CuAg2P4O12 [C2/c] by r2SCAN -> electron mass (along b) 27 m_e
CdPmCsTe3 [Cmcm] by r2SCAN+rVV10 -> electron mass (along a) 0.25 m_e, electron mass (along c) 1.4 m_e, electron mass (along b) 2.0 m_e
MoW3Te6Se2 [P-6m2] by r2SCAN+rVV10 -> electron mass (in the ab plane) 0.31 m_e
La2CoTi3O10 [I-4m2] by r2SCAN+U -> electron mass (in the ab plane) 0.46 m_e